{"compound": "Zr5P2S4", "space_group": "R-3m", "system": "Se incorporated on the P sublattice, 1 of 6 replaced", "method": "rVV10", "DOS within ~0.4 eV of E_F [states/eV per atom]": 0.399}
{"compound": "AlFeCo2", "space_group": "Fm-3m", "system": "In incorporated on the Fe sublattice, 1 of 8 replaced", "method": "r²SCAN+rVV10", "DOS within ~0.4 eV of E_F [states/eV per atom]": 0.474, "spin polarization P close to the Fermi level [%]": -14.85, "cell spin magnetic moment [μ_B]": 35.57, "maximum site-projected spin moment [μ_B]": 2.964}